Relaxed structures from a DFT study of these cases:
- a Si dangling bond (backed by three Si) with added S near the interface of SiO2 on Si0.75Ge0.25(001) strained to Si
- a Si dangling bond (backed by three Si) near the interface of SiO2 on Si0.75Ge0.25(001) strained to Si

They can include metastable forms and reference structures, such as a clean host or a free molecule. Learned potentials proposed many of the starting structures, and made any amorphous part.

A periodic cell (Ge20H5O69SSi113, charge -1), relaxed in r2SCAN:
208
Lattice="10.8886 0 0 0 10.8886 0 0.5327 0.1803 30.2467" pbc="T T T"
O 2.837 8.201 0.138
O 8.351 2.694 0.268
Si 1.68 7.101 0.576
Si 3.97 9.324 0.598
Si 1.317 1.311 0.724
Si 4.432 4.133 0.663
Si 7.268 1.556 0.778
Si 7.443 7.395 0.751
Si 9.155 9.114 0.789
Si 9.452 3.778 0.856
Si 2.83 5.43 1.86
Si 2.856 0.041 1.964
Si 8.32 5.525 1.966
Si 0.124 8.206 1.964
Si 5.593 8.211 1.969
Si 5.706 2.773 2.072
Si 8.306 10.859 2.132
Si 0.055 2.606 2.199
Si 4.232 1.408 3.332
Si 1.51 4.084 3.325
Si 4.206 6.798 3.279
Si 1.495 9.558 3.342
Si 7.023 4.154 3.413
Si 9.709 6.81 3.366
Si 6.852 9.563 3.429
Si 9.62 1.29 3.549
Si 2.888 2.77 4.712
Ge 5.545 5.454 4.745
Si 2.879 8.183 4.675
Si 8.308 8.193 4.709
Ge 5.519 0.037 4.811
Si 8.322 2.768 4.809
Ge 0.145 5.424 4.766
Ge 0.141 10.82 4.844
Ge 1.54 6.843 6.142
Ge 6.957 6.845 6.148
Ge 1.533 1.401 6.153
Ge 6.939 1.421 6.198
Si 4.202 4.087 6.162
Si 9.677 4.072 6.196
Si 4.166 9.51 6.156
Si 9.621 9.48 6.195
Si 8.312 5.439 7.533
Si 2.878 5.454 7.546
Si 5.557 8.199 7.535
Si 11.009 8.16 7.544
Si 2.853 10.882 7.543
Si 0.141 2.73 7.565
Si 5.555 2.769 7.564
Si 8.304 10.89 7.554
Si 4.193 1.389 8.883
Si 9.649 1.376 8.924
Si 1.526 4.075 8.902
Si 6.958 4.093 8.912
Si 4.215 6.837 8.917
Si 9.658 6.799 8.895
Si 1.485 9.522 8.897
Si 6.927 9.539 8.903
Si 8.302 8.168 10.233
Si 2.89 2.745 10.283
Si 8.309 2.752 10.3
Ge 5.58 5.447 10.303
Ge 11.011 5.406 10.279
Si 2.858 8.206 10.282
Ge 5.532 10.915 10.277
Ge 11.002 10.865 10.307
Ge 1.54 1.377 11.69
Ge 6.899 1.421 11.71
Si 4.227 4.074 11.705
Si 9.664 4.068 11.715
Ge 1.521 6.796 11.68
Ge 6.983 6.837 11.71
Si 9.602 9.478 11.657
Si 4.173 9.572 11.691
Si 10.941 8.104 13.016
Si 5.561 8.24 13.009
Si 8.227 10.827 12.996
Si 11.045 2.722 13.06
Si 2.916 5.437 13.078
Si 8.341 5.435 13.109
Si 2.865 10.908 13.143
Si 5.546 2.788 13.171
Si 9.609 1.291 14.26
Si 1.423 9.432 14.321
Si 1.56 4.062 14.42
Si 4.273 6.889 14.383
Si 6.884 9.532 14.44
Si 6.983 4.139 14.517
Si 9.652 6.803 14.512
Si 4.192 1.425 14.567
Si 10.902 10.755 15.591
Si 8.38 2.653 15.715
Si 2.806 8.16 15.706
Ge 11.093 5.412 15.833
Si 8.276 8.224 15.816
Ge 5.776 5.745 15.856
Ge 5.583 10.923 15.915
Si 3.036 2.98 15.95
O 1.084 0.901 16.284
Si 10.084 3.614 16.999
Si 4.214 4.607 17.096
Si 1.817 6.579 17.133
Si 3.955 9.617 17.095
Si 9.424 9.763 17.106
Si 7.301 1.166 17.165
Si 0.825 2.003 17.445
O 2.331 2.623 17.451
Ge 6.94 7.189 17.513
O 3.031 5.61 17.661
O 8.373 10.909 17.662
H 3.024 10.541 17.802
O 5.016 3.983 18.368
H 9.653 3.974 18.362
O 1.109 7.224 18.448
O 9.997 8.972 18.427
O 6.804 2.018 18.465
Si 5.33 8.57 18.614
O 0.342 1.184 18.753
Si 6.318 3.412 19.13
O 7.544 4.484 19.165
O 9.593 6.42 19.185
Si 10.633 7.677 19.179
Si 8.011 6.037 19.394
O 5.916 9.866 19.457
O 4.738 7.537 19.751
Si 10.941 1.223 20.341
O 5.846 3.112 20.627
O 9.347 1.161 20.677
O 11.033 8.138 20.673
O 0.688 2.596 20.874
O 7.759 6.351 20.978
Si 5.645 10.404 20.969
O 0.724 10.77 20.969
O 4.663 0.79 21.059
O 3.266 2.96 21.272
Si 4.555 7.658 21.365
Si 4.729 2.348 21.508
O 1.585 4.964 21.599
Si 10.952 9.442 21.631
O 7.061 10.872 21.555
O 3.031 7.26 21.718
Si 8.609 0.271 21.83
Si 1.78 3.349 21.792
O 4.942 9.183 21.781
O 9.38 9.738 21.902
O 5.508 6.638 22.162
Si 7.014 6.117 22.412
Si 2.328 6.055 22.542
O 7.014 4.555 22.855
O 5.242 2.54 23.031
O 0.827 9.152 23.012
O 8.736 1.056 23.222
O 1.482 2.838 23.291
O 3.46 5.196 23.313
O 1.336 6.669 23.649
O 7.653 6.987 23.609
Si 6.235 3.531 23.858
H 1.933 3.231 24.047
Si 0.649 8.036 24.172
O 9.989 7.729 24.387
Si 8.121 1.24 24.704
O 7.254 2.611 24.705
O 5.365 4.423 24.89
Si 3.927 5.152 24.861
Si 8.564 7.25 24.93
O 7.194 10.836 25.057
O 4.001 6.669 25.395
O 1.285 8.575 25.531
O 2.785 4.229 25.555
O 9.389 1.398 25.693
O 8.713 5.866 25.758
O 7.976 8.449 25.845
O 5.447 8.864 25.889
H 2.711 10.611 25.998
Si 6.877 9.616 26.1
O 0.875 2.6 26.339
Si 4.524 7.689 26.558
Si 2.097 9.44 26.633
Si 10.248 2.203 26.804
Si 2.087 3.549 26.85
O 9.513 3.608 27.078
Si 8.986 5.143 27.191
O 3.246 8.444 27.215
O 3.17 2.638 27.609
O 5.293 6.78 27.619
O 6.901 10.323 27.555
O 5.233 4.301 27.763
O 1.608 4.745 27.811
O 1.08 9.938 27.787
O 10.186 5.993 27.913
O 5.44 1.563 28.013
O 7.587 4.997 27.95
O 10.38 1.191 28.07
Si 4.613 2.928 28.297
Si 6.135 5.605 28.403
Si 6.166 0.293 28.709
Si 0.579 5.518 28.781
Si 11.048 10.791 28.808
S 7.546 7.611 29.002
O 1.4 6.723 29.497
O 9.945 9.813 29.48
O 5.092 10.257 29.51
O 7.255 0.905 29.735
O 4.433 3.125 29.905
O 10.931 4.468 29.88
H 2.365 2.501 30.045
O 5.789 5.401 30.008
O 1.043 0.397 30.061

A periodic cell (Ge20H5O69SSi113, net moment 1 μB), relaxed in r2SCAN:
208
Lattice="10.8886 0 0 0 10.8886 0 0.5327 0.1803 30.2467" pbc="T T T"
H 1.903 2.585 0.041
O 2.739 8.277 0.127
O 8.32 2.701 0.231
Si 4.419 4.037 0.601
Si 1.673 7.106 0.6
Si 8.106 7.263 0.646
Si 3.757 9.48 0.641
Si 7.252 1.544 0.736
Si 1.32 1.446 0.757
Si 9.444 3.746 0.845
Si 9.416 9.179 0.789
Si 2.821 5.371 1.795
Si 5.388 8.339 1.911
Si 2.758 0.149 2.037
Si 8.405 5.459 2.048
Si 5.708 2.749 2.058
Si 0.225 8.205 2.067
Si 8.32 10.834 2.06
Si 10.878 2.595 2.226
Si 4.181 6.754 3.221
Si 1.507 4.055 3.306
Si 6.896 9.494 3.338
Si 4.249 1.408 3.355
Si 6.991 4.14 3.426
Si 9.758 6.803 3.412
Si 1.522 9.586 3.428
Si 9.575 1.256 3.55
Si 2.888 2.761 4.718
Ge 5.524 5.458 4.736
Si 2.911 8.164 4.682
Si 8.311 8.161 4.705
Si 8.303 2.748 4.811
Ge 0.187 5.395 4.785
Ge 5.55 10.862 4.757
Ge 0.11 10.822 4.875
Ge 6.949 6.831 6.146
Ge 1.526 1.398 6.16
Ge 6.928 1.382 6.183
Si 4.192 4.084 6.163
Si 9.678 4.053 6.188
Ge 1.56 6.831 6.153
Si 4.196 9.488 6.152
Si 9.602 9.461 6.204
Si 5.545 2.743 7.547
Si 8.31 5.421 7.522
Si 11.008 8.143 7.54
Si 5.566 8.184 7.547
Si 2.858 10.864 7.525
Si 0.136 2.722 7.573
Si 2.884 5.444 7.564
Si 8.296 10.875 7.562
Si 4.184 1.374 8.877
Si 9.646 1.361 8.925
Si 1.52 4.066 8.908
Si 6.955 4.069 8.897
Si 4.22 6.824 8.927
Si 9.654 6.781 8.889
Si 1.488 9.507 8.887
Si 6.926 9.527 8.915
Si 8.303 8.152 10.234
Si 2.885 2.73 10.281
Si 8.303 2.736 10.298
Ge 5.584 5.425 10.299
Ge 11.004 5.396 10.282
Si 2.855 8.194 10.283
Ge 11.005 10.85 10.301
Ge 5.524 10.904 10.278
Ge 1.535 1.364 11.69
Ge 6.891 1.41 11.709
Si 4.222 4.06 11.701
Si 9.656 4.055 11.713
Ge 1.515 6.787 11.681
Ge 6.981 6.821 11.707
Si 9.603 9.466 11.654
Si 4.165 9.562 11.692
Si 10.938 8.097 13.017
Si 5.556 8.227 13.004
Si 8.224 10.815 12.991
Si 11.038 2.709 13.057
Si 2.911 5.424 13.074
Si 8.336 5.422 13.108
Si 2.858 10.898 13.146
Si 5.536 2.775 13.171
Si 9.602 1.28 14.257
Si 1.417 9.424 14.324
Si 1.553 4.05 14.416
Si 4.265 6.879 14.379
Si 6.878 9.521 14.435
Si 6.974 4.128 14.513
Si 9.646 6.795 14.508
Si 4.182 1.414 14.571
Si 10.892 10.745 15.593
Si 8.37 2.644 15.709
Si 2.801 8.151 15.707
Ge 11.088 5.406 15.824
Si 8.268 8.213 15.812
Ge 5.765 5.733 15.85
Ge 5.577 10.911 15.912
Si 3.019 2.965 15.958
O 1.066 0.891 16.296
Si 10.069 3.615 16.988
Si 4.202 4.597 17.091
Si 1.81 6.569 17.131
Si 3.95 9.609 17.097
Si 9.413 9.751 17.104
Si 7.295 1.157 17.161
Si 0.799 2.001 17.447
O 2.308 2.617 17.458
Ge 6.931 7.176 17.507
O 3.023 5.601 17.66
O 8.363 10.899 17.66
H 3.019 10.536 17.799
H 9.635 3.983 18.348
O 5.013 3.976 18.359
O 1.097 7.211 18.446
O 9.987 8.962 18.426
O 6.801 2.01 18.462
Si 5.329 8.562 18.614
O 11.175 1.194 18.755
Si 6.313 3.406 19.121
O 7.538 4.476 19.169
O 9.582 6.413 19.196
Si 10.624 7.668 19.177
Si 7.999 6.031 19.39
O 5.92 9.855 19.46
O 4.743 7.529 19.757
Si 10.898 1.233 20.345
O 5.831 3.11 20.618
O 9.311 1.178 20.72
O 11.028 8.135 20.671
O 0.651 2.606 20.869
O 4.632 0.792 21.025
O 7.731 6.355 20.973
Si 5.621 10.409 20.96
O 0.686 10.779 20.963
O 3.237 2.971 21.234
Si 4.54 7.667 21.365
Si 4.695 2.349 21.471
O 1.562 4.972 21.584
Si 10.922 9.444 21.615
O 7.021 10.886 21.58
O 3.012 7.271 21.709
Si 8.576 0.256 21.848
Si 1.756 3.355 21.77
O 4.911 9.195 21.778
O 9.343 9.719 21.876
O 5.491 6.663 22.191
Si 6.996 6.125 22.408
Si 2.293 6.071 22.52
O 6.987 4.561 22.854
O 5.187 2.545 23.003
O 0.787 9.173 23.008
O 8.708 0.975 23.28
O 1.477 2.846 23.276
O 3.425 5.228 23.315
O 1.292 6.68 23.625
O 7.66 6.989 23.607
Si 6.19 3.523 23.824
H 1.927 3.25 24.024
Si 0.64 8.055 24.163
O 9.986 7.766 24.449
Si 8.073 1.234 24.736
O 7.185 2.586 24.681
Si 3.894 5.145 24.85
O 5.327 4.412 24.867
Si 8.557 7.247 24.931
O 7.179 10.833 25.187
O 3.995 6.622 25.48
O 1.338 8.575 25.504
O 2.746 4.239 25.555
O 9.319 1.485 25.733
O 8.709 5.845 25.743
O 7.956 8.395 25.912
O 5.437 8.82 25.898
H 2.869 10.559 25.889
Si 6.86 9.567 26.159
O 0.737 2.768 26.377
Si 4.519 7.67 26.599
Si 2.167 9.465 26.569
Si 10.138 2.298 26.854
Si 2.027 3.613 26.859
O 9.312 3.651 27.212
Si 8.95 5.234 27.223
O 3.25 8.443 27.248
O 3.093 2.644 27.589
O 5.302 4.14 27.601
O 5.337 6.797 27.696
O 1.147 10.097 27.652
O 6.841 10.144 27.68
O 5.381 1.446 27.85
O 1.633 4.823 27.847
O 10.181 6.053 27.918
O 10.342 1.263 28.087
O 7.593 5.444 28.07
Si 4.584 2.805 28.194
Si 5.997 5.443 28.297
Si 6.088 0.256 28.709
Si 11.171 10.915 28.739
Si 0.561 5.56 28.806
O 1.34 6.773 29.54
O 10.171 9.882 29.484
O 4.933 10.381 29.559
O 7.17 0.966 29.677
O 4.515 3.017 29.801
O 1.255 0.601 29.882
O 10.898 4.473 29.862
O 5.735 5.297 29.892
S 6.755 8.059 30.224

A periodic cell (Ge20H5O69SSi113, net moment 1 μB), relaxed in r2SCAN:
208
Lattice="10.8886 0 0 0 10.8886 0 0.5327 0.1803 30.2467" pbc="T T T"
O 2.786 8.161 0.135
O 8.282 2.674 0.229
Si 4.334 4.051 0.527
Si 1.649 7.056 0.604
Si 3.913 9.267 0.622
Si 7.21 1.528 0.745
Si 9.518 9.383 0.746
Si 9.389 3.736 0.832
Si 1.533 1.478 0.856
H 2.397 2.667 0.933
Si 7.083 6.939 0.87
Si 2.777 5.342 1.823
Si 5.602 2.71 2
Si 0.115 8.115 2.041
Si 5.476 8.129 2.002
Si 2.794 10.804 2.03
Si 8.27 5.382 2.082
Si 8.252 10.822 2.094
Si 10.853 2.551 2.182
Si 4.184 1.334 3.329
Si 1.442 4.02 3.315
Si 4.116 6.697 3.301
Si 6.909 4.028 3.442
Si 9.647 6.747 3.401
Si 1.451 9.465 3.423
Si 6.838 9.47 3.386
Si 9.55 1.23 3.545
Si 2.833 2.705 4.7
Si 2.833 8.095 4.727
Si 8.259 8.131 4.726
Si 8.253 2.684 4.827
Ge 0.112 5.361 4.779
Ge 5.48 5.383 4.765
Ge 5.501 10.854 4.781
Ge 10.966 10.773 4.857
Ge 1.483 1.35 6.156
Ge 6.89 1.335 6.218
Si 4.138 4.017 6.171
Si 9.62 4.013 6.19
Ge 1.487 6.771 6.182
Ge 6.902 6.783 6.154
Si 9.569 9.426 6.209
Si 4.143 9.453 6.153
Si 8.267 5.384 7.534
Si 5.517 8.145 7.545
Si 2.816 10.828 7.533
Si 5.505 2.706 7.566
Si 10.978 2.679 7.566
Si 2.832 5.386 7.571
Si 10.961 8.109 7.559
Si 8.26 10.827 7.578
Si 4.144 1.335 8.888
Si 9.608 1.325 8.932
Si 1.473 4.017 8.916
Si 6.912 4.038 8.909
Si 9.608 6.746 8.902
Si 4.173 6.784 8.923
Si 1.448 9.475 8.897
Si 6.883 9.481 8.921
Si 8.262 8.118 10.247
Si 2.847 2.694 10.29
Si 8.269 2.708 10.301
Ge 5.544 5.399 10.305
Ge 10.968 5.362 10.287
Si 2.821 8.161 10.284
Ge 10.971 10.823 10.31
Ge 5.491 10.869 10.283
Ge 1.501 1.334 11.703
Ge 6.859 1.381 11.71
Si 4.187 4.032 11.705
Si 9.621 4.026 11.719
Ge 1.483 6.756 11.681
Ge 6.943 6.791 11.72
Si 9.568 9.437 11.659
Si 4.132 9.53 11.696
Si 10.912 8.07 13.016
Si 5.527 8.207 13.012
Si 8.196 10.795 12.993
Si 11.008 2.689 13.066
Si 2.882 5.402 13.077
Si 8.307 5.397 13.116
Si 5.512 2.753 13.17
Si 2.831 10.87 13.152
Si 9.572 1.261 14.264
Si 1.39 9.398 14.328
Si 1.524 4.034 14.421
Si 4.237 6.859 14.382
Si 6.853 9.505 14.438
Si 6.947 4.106 14.521
Si 9.625 6.772 14.509
Si 4.16 1.395 14.567
Si 10.874 10.731 15.593
Si 8.349 2.628 15.719
Si 2.778 8.132 15.713
Ge 11.068 5.392 15.838
Si 8.262 8.207 15.803
Si 3.008 2.957 15.945
Ge 5.747 5.726 15.852
Ge 5.558 10.902 15.915
O 1.06 0.878 16.279
Si 10.057 3.593 16.995
Si 4.186 4.587 17.088
Si 1.792 6.557 17.145
Si 3.93 9.596 17.094
Si 9.402 9.744 17.108
Si 7.275 1.143 17.173
Si 0.799 1.985 17.436
O 2.306 2.602 17.447
Ge 6.929 7.175 17.492
O 3.004 5.583 17.668
O 8.346 10.885 17.665
H 3.001 10.517 17.806
O 4.999 3.954 18.347
H 9.637 3.95 18.362
O 9.979 8.959 18.43
O 6.789 1.997 18.479
O 1.094 7.208 18.465
Si 5.34 8.574 18.596
O 11.201 1.175 18.75
Si 6.308 3.408 19.112
O 7.535 4.478 19.131
O 9.58 6.413 19.2
Si 10.618 7.671 19.19
Si 7.995 6.03 19.372
O 5.925 9.88 19.428
O 4.783 7.539 19.749
Si 10.921 1.243 20.337
O 5.837 3.157 20.621
O 9.33 1.192 20.691
O 11.016 8.15 20.685
O 0.674 2.623 20.848
Si 5.629 10.446 20.924
O 4.644 0.833 20.983
O 7.717 6.341 20.954
O 0.699 10.793 20.978
O 3.245 3.007 21.247
Si 4.559 7.707 21.349
Si 4.705 2.379 21.465
O 7.034 10.913 21.546
O 1.554 5.011 21.595
Si 10.928 9.462 21.631
O 3.027 7.304 21.664
O 4.908 9.243 21.747
Si 8.585 0.29 21.827
Si 1.756 3.39 21.764
O 9.352 9.754 21.899
O 5.511 6.732 22.206
Si 7.002 6.152 22.402
Si 2.329 6.11 22.498
O 6.964 4.598 22.874
O 5.216 2.536 22.995
O 0.797 9.194 23.024
O 8.711 1.052 23.237
O 3.487 5.256 23.245
O 1.464 2.881 23.267
O 7.713 7.018 23.572
O 1.412 6.739 23.664
Si 6.187 3.534 23.83
H 1.823 3.356 24.022
Si 0.695 8.086 24.193
O 10.059 7.698 24.451
Si 8.106 1.278 24.709
O 7.205 2.624 24.693
Si 3.909 5.208 24.795
O 5.285 4.38 24.874
Si 8.599 7.253 24.904
O 7.225 10.867 25.147
O 4.098 6.689 25.393
O 2.67 4.453 25.514
O 1.331 8.666 25.549
O 9.365 1.5 25.699
O 8.664 5.855 25.733
H 3.022 10.537 25.762
O 8.042 8.439 25.862
O 5.52 8.851 25.868
Si 6.941 9.597 26.119
O 0.768 2.852 26.257
Si 2.29 9.529 26.533
Si 4.608 7.693 26.552
Si 10.196 2.35 26.783
Si 2.067 3.66 26.78
O 9.318 3.659 27.161
Si 8.983 5.245 27.197
O 3.336 8.46 27.204
O 3.227 2.67 27.3
O 5.481 4.083 27.555
O 5.419 6.79 27.639
O 6.938 10.159 27.64
O 1.415 10.288 27.669
O 10.282 6.022 27.801
O 5.359 1.372 27.896
O 1.693 4.705 27.947
O 10.496 1.361 28.03
Si 4.628 2.798 28.089
O 7.672 5.472 28.123
Si 6.063 5.432 28.261
Si 6.143 0.195 28.7
Si 0.7 0.387 28.728
Si 0.583 5.527 28.788
O 1.786 1.303 29.517
O 1.363 6.741 29.511
O 5.103 10.167 29.549
O 7.197 0.929 29.67
O 4.39 3.11 29.657
O 5.674 5.342 29.843
S 8.796 8.298 29.789
O 10.81 4.519 29.857
O 10.855 10.4 29.853

A periodic cell (Ge20H5O69SSi113, charge +1), relaxed in r2SCAN:
208
Lattice="10.8886 0 0 0 10.8886 0 0.5327 0.1803 30.2467" pbc="T T T"
O 2.782 8.266 0.136
O 8.312 2.745 0.222
Si 4.408 4.045 0.588
Si 1.683 7.106 0.576
Si 3.772 9.499 0.603
Si 1.258 1.398 0.72
Si 7.252 1.573 0.714
Si 9.431 3.795 0.823
Si 9.389 9.227 0.805
Si 7.809 7.478 1.028
Si 2.826 5.38 1.789
Si 5.42 8.317 1.892
Si 2.751 0.146 2.016
Si 5.701 2.751 2.042
Si 0.214 8.192 2.038
Si 8.35 0.014 2.069
Si 8.366 5.483 2.086
Si 10.891 2.648 2.206
Si 4.199 6.74 3.218
Si 4.251 1.399 3.335
Si 1.527 4.068 3.307
Si 6.96 9.507 3.324
Si 6.985 4.11 3.44
Si 9.779 6.802 3.432
Si 1.519 9.577 3.403
Si 9.619 1.297 3.554
Si 2.902 2.755 4.71
Ge 5.539 5.455 4.743
Si 2.916 8.16 4.664
Si 8.345 8.17 4.726
Ge 5.545 10.846 4.745
Si 8.316 2.746 4.824
Ge 0.2 5.385 4.797
Ge 0.135 10.827 4.866
Ge 1.572 6.832 6.15
Ge 6.962 6.836 6.147
Si 4.197 9.477 6.146
Ge 1.542 1.401 6.16
Ge 6.94 1.366 6.176
Si 4.2 4.079 6.161
Si 9.683 4.054 6.2
Si 9.628 9.479 6.212
Si 5.555 2.736 7.54
Si 8.321 5.427 7.529
Si 0.138 8.147 7.542
Si 5.572 8.182 7.546
Si 2.872 10.867 7.525
Si 0.147 2.72 7.575
Si 2.893 5.441 7.562
Si 8.307 10.874 7.569
Si 4.198 1.372 8.879
Si 9.657 1.363 8.929
Si 1.53 4.066 8.91
Si 6.965 4.066 8.894
Si 4.229 6.821 8.927
Si 9.669 6.786 8.891
Si 1.504 9.508 8.89
Si 6.933 9.525 8.916
Si 8.313 8.152 10.234
Si 2.895 2.73 10.281
Si 8.314 2.738 10.3
Ge 5.593 5.42 10.298
Ge 11.016 5.397 10.285
Si 2.868 8.192 10.285
Ge 5.536 10.904 10.281
Ge 11.017 10.85 10.302
Ge 1.546 1.364 11.692
Ge 6.902 1.411 11.712
Si 4.231 4.059 11.703
Si 9.666 4.056 11.715
Ge 1.526 6.788 11.684
Ge 6.992 6.819 11.707
Si 9.612 9.466 11.655
Si 4.176 9.561 11.695
Si 10.947 8.097 13.018
Si 5.567 8.226 13.005
Si 8.234 10.815 12.991
Si 11.047 2.71 13.058
Si 2.922 5.424 13.077
Si 8.346 5.422 13.11
Si 2.869 10.897 13.147
Si 5.546 2.775 13.173
Si 9.611 1.281 14.257
Si 1.427 9.424 14.326
Si 1.563 4.05 14.418
Si 4.276 6.879 14.381
Si 6.889 9.52 14.436
Si 6.983 4.128 14.515
Si 9.655 6.795 14.51
Si 4.192 1.414 14.572
Si 10.901 10.745 15.594
Si 8.38 2.644 15.709
Si 2.811 8.151 15.709
Ge 11.098 5.406 15.825
Si 8.278 8.213 15.814
Ge 5.774 5.734 15.852
Ge 5.588 10.91 15.911
Si 3.028 2.964 15.96
O 1.075 0.896 16.288
Si 10.079 3.616 16.99
Si 4.21 4.597 17.093
Si 1.818 6.571 17.135
Si 3.96 9.611 17.098
Si 9.424 9.752 17.107
Si 7.304 1.157 17.162
Si 0.807 1.999 17.448
O 2.317 2.615 17.457
Ge 6.94 7.176 17.509
O 3.031 5.602 17.658
O 8.372 10.899 17.658
H 3.026 10.541 17.791
H 9.641 3.988 18.346
O 5.023 3.977 18.358
O 1.105 7.211 18.449
O 9.996 8.962 18.427
O 6.808 2.01 18.46
Si 5.338 8.566 18.618
O 11.179 1.186 18.749
Si 6.322 3.405 19.123
O 7.548 4.475 19.169
O 9.59 6.415 19.201
Si 10.632 7.669 19.182
Si 8.008 6.029 19.392
O 5.931 9.859 19.461
O 4.748 7.532 19.757
Si 10.899 1.237 20.34
O 5.836 3.11 20.618
O 9.312 1.182 20.716
O 11.036 8.139 20.675
O 0.65 2.616 20.851
O 4.629 0.795 21.017
O 7.733 6.351 20.974
Si 5.624 10.415 20.96
O 0.688 10.787 20.969
O 3.236 2.981 21.221
Si 4.543 7.673 21.364
Si 4.691 2.352 21.462
O 1.558 4.981 21.583
Si 10.923 9.451 21.617
O 7.021 10.899 21.587
O 3.014 7.279 21.708
Si 8.578 0.262 21.844
Si 1.753 3.362 21.755
O 4.916 9.2 21.778
O 9.342 9.723 21.874
O 5.491 6.667 22.193
Si 6.993 6.121 22.404
Si 2.292 6.079 22.515
O 6.98 4.559 22.856
O 5.175 2.545 23
O 0.78 9.181 23.017
O 8.719 0.98 23.28
O 1.473 2.845 23.259
O 3.425 5.232 23.309
O 1.302 6.689 23.633
O 7.661 6.978 23.61
Si 6.18 3.519 23.818
H 1.942 3.241 24
Si 0.638 8.059 24.166
O 9.987 7.76 24.463
Si 8.063 1.231 24.725
O 7.174 2.581 24.68
Si 3.886 5.136 24.842
O 5.318 4.403 24.871
Si 8.556 7.237 24.928
O 7.17 10.822 25.165
O 2.732 4.224 25.539
O 3.981 6.605 25.496
O 1.325 8.585 25.517
O 8.712 5.836 25.749
O 9.289 1.474 25.756
O 7.943 8.381 25.913
O 5.422 8.821 25.898
H 2.827 10.585 25.958
Si 6.853 9.561 26.136
O 0.727 2.73 26.388
Si 4.508 7.667 26.595
Si 2.144 9.456 26.597
Si 2.014 3.595 26.835
Si 10.124 2.276 26.866
O 9.33 3.647 27.242
Si 8.948 5.228 27.226
O 3.243 8.437 27.26
O 3.083 2.636 27.578
O 5.28 4.151 27.601
O 5.34 6.808 27.7
O 1.125 10.043 27.719
O 6.845 10.155 27.659
O 1.615 4.812 27.821
O 5.391 1.473 27.851
O 10.159 6.068 27.943
O 10.323 1.23 28.103
O 7.588 5.431 28.076
Si 4.566 2.817 28.188
Si 5.992 5.446 28.288
Si 6.107 0.276 28.68
Si 0.569 5.573 28.779
Si 11.082 10.841 28.757
O 10.045 9.781 29.449
O 1.361 6.786 29.508
O 4.947 10.399 29.537
O 7.19 0.965 29.666
O 4.471 3.032 29.799
O 10.917 4.514 29.874
O 5.731 5.303 29.889
O 1.056 0.456 30.028
H 2.354 2.597 30.078
S 6.715 8.067 30.096
